{"compound": "Zr2Ni", "space_group": "Pnma", "method": "r²SCAN", "dip position in the reflection spectrum [nm]": 520, "reflectance at the dip [%]": 48}